First-principles data

Task: estimate the GGA-PBEsol result for a (110) slab of Ru2GaAl (space group P4/mmm) (6.3-Å-thick slab).
Answer: surface energy γ 2.24 J/m^2